{"formula": "BeZn4SeTe4", "sg": "#44", "case": "under biaxial strain of -0.75% in the (001) plane", "xc": "DD-r2SCANH+SOC", "calculated smallest valence-to-conduction band gap at the same k-point [eV]": 2.463}